Computed values

Calculations on orthorhombic Y$_2$ZnSe (Cmcm) with r2SCAN (remark: metallic, and in good metals electrons carry most of the heat) yield a B/G of 1.73, a speed of longitudinal sound waves of 4.83 km s⁻¹, a shear sound velocity of 2.76 km s⁻¹, a mean sound velocity v$_m$ of 3.07 km s⁻¹, a Debye temperature of 318 K and a κ$_{min}$ of 0.70 W/mK.
With r2SCAN, we obtain for ScTiRh4Al2 (P4/mmm) (remark: metallic, and in good metals electrons carry most of the heat) a B/G of 2.82, a speed of longitudinal sound waves of 5.98 km s⁻¹, a shear sound velocity of 2.94 km s⁻¹, a mean sound velocity v$_m$ of 3.30 km s⁻¹, a Debye temperature of 404 K and a κ$_{min}$ of 1.1 W/mK.
Calculations on orthorhombic Nb$_3$CoB$_7$ (Cmcm) with r2SCAN (remark: metallic, and in good metals electrons carry most of the heat) yield a B/G of 1.49, a speed of longitudinal sound waves of 8.92 km s⁻¹, a shear sound velocity of 5.31 km s⁻¹, a mean sound velocity v$_m$ of 5.88 km s⁻¹, a Debye temperature of 840 K and a κ$_{min}$ of 2.5 W/mK.
Calculations on CsNbN2 (Fd-3m) with r2SCAN yield a B/G of 3.07, a speed of longitudinal sound waves of 5.56 km s⁻¹, a shear sound velocity of 2.65 km s⁻¹, a mean sound velocity v$_m$ of 2.98 km s⁻¹, a Debye temperature of 317 K and a κ$_{min}$ of 0.77 W/mK.
With r2SCAN, we obtain for tetragonal Sc$_5$Co$_2$AgIn$_2$ (P4/mbm) (remark: metallic, and in good metals electrons carry most of the heat) a B/G of 2.48, a speed of longitudinal sound waves of 4.69 km s⁻¹, a shear sound velocity of 2.40 km s⁻¹, a mean sound velocity v$_m$ of 2.69 km s⁻¹, a Debye temperature of 297 K and a κ$_{min}$ of 0.73 W/mK.
With r2SCAN, we obtain for orthorhombic Ni$_4$Sn$_3$Sb (Pmm2) (remark: metallic, and in good metals electrons carry most of the heat) a B/G of 2.16, a speed of longitudinal sound waves of 4.86 km s⁻¹, a shear sound velocity of 2.60 km s⁻¹, a mean sound velocity v$_m$ of 2.91 km s⁻¹, a Debye temperature of 337 K and a κ$_{min}$ of 0.85 W/mK.
With r²SCAN+rVV10, we obtain for orthorhombic Cs$_3$OCl (Pnma) a B/G of 2.47, a speed of longitudinal sound waves of 2.57 km s⁻¹, a shear sound velocity of 1.32 km s⁻¹, a mean sound velocity v$_m$ of 1.47 km s⁻¹, a Debye temperature of 136 K and a κ$_{min}$ of 0.28 W/mK.
With r²SCAN+rVV10, we obtain for orthorhombic SrSn$_3$Se$_4$ (Cmmm) a B/G of 1.87, a speed of longitudinal sound waves of 4.02 km s⁻¹, a shear sound velocity of 2.24 km s⁻¹, a mean sound velocity v$_m$ of 2.50 km s⁻¹, a Debye temperature of 245 K and a κ$_{min}$ of 0.51 W/mK.
With r2SCAN, we obtain for hexagonal Ti$_4$ZnSnC$_2$ (P$\bar{6}$m2) (remark: metallic, and in good metals electrons carry most of the heat) a B/G of 1.47, a speed of longitudinal sound waves of 6.77 km s⁻¹, a shear sound velocity of 4.05 km s⁻¹, a mean sound velocity v$_m$ of 4.48 km s⁻¹, a Debye temperature of 550 K and a κ$_{min}$ of 1.4 W/mK.
Calculations on monoclinic Ni$_3$Ir (C2/m) with r2SCAN (remark: metallic, and in good metals electrons carry most of the heat) yield a B/G of 2.05, a speed of longitudinal sound waves of 5.56 km s⁻¹, a shear sound velocity of 3.02 km s⁻¹, a mean sound velocity v$_m$ of 3.37 km s⁻¹, a Debye temperature of 443 K and a κ$_{min}$ of 1.3 W/mK.
Calculations on tetragonal ScNb$_4$Ru$_5$ (P4/mmm) with r2SCAN (remark: metallic, and in good metals electrons carry most of the heat) yield a B/G of 4.39, a speed of longitudinal sound waves of 5.45 km s⁻¹, a shear sound velocity of 2.28 km s⁻¹, a mean sound velocity v$_m$ of 2.57 km s⁻¹, a Debye temperature of 305 K and a κ$_{min}$ of 0.88 W/mK.
Calculations on monoclinic KAl$_9$O$_{14}$ (P2$_1$/c) with r2SCAN yield a B/G of 1.87, a speed of longitudinal sound waves of 9.35 km s⁻¹, a shear sound velocity of 5.23 km s⁻¹, a mean sound velocity v$_m$ of 5.82 km s⁻¹, a Debye temperature of 784 K and a κ$_{min}$ of 2.3 W/mK.
Calculations on ZrTi2Pd4Sb4 (I-42m) with r2SCAN yield a B/G of 2.75, a speed of longitudinal sound waves of 4.72 km s⁻¹, a shear sound velocity of 2.34 km s⁻¹, a mean sound velocity v$_m$ of 2.62 km s⁻¹, a Debye temperature of 279 K and a κ$_{min}$ of 0.67 W/mK.
With r²SCAN+rVV10, we obtain for orthorhombic Y$_5$CoSb$_2$ (Pnma) (remark: metallic, and in good metals electrons carry most of the heat) a B/G of 1.66, a speed of longitudinal sound waves of 4.44 km s⁻¹, a shear sound velocity of 2.57 km s⁻¹, a mean sound velocity v$_m$ of 2.85 km s⁻¹, a Debye temperature of 285 K and a κ$_{min}$ of 0.60 W/mK.
Calculations on triclinic Cr(PO$_4$)F (P$\bar{1}$) with r²SCAN+U yield a B/G of 1.47, a speed of longitudinal sound waves of 5.68 km s⁻¹, a shear sound velocity of 3.39 km s⁻¹, a mean sound velocity v$_m$ of 3.75 km s⁻¹, a Debye temperature of 494 K and a κ$_{min}$ of 1.4 W/mK.
With r2SCAN, we obtain for thortveitite-type Mg$_2$As$_2$O$_7$ a B/G of 2.06, a speed of longitudinal sound waves of 6.95 km s⁻¹, a shear sound velocity of 3.77 km s⁻¹, a mean sound velocity v$_m$ of 4.21 km s⁻¹, a Debye temperature of 550 K and a κ$_{min}$ of 1.6 W/mK.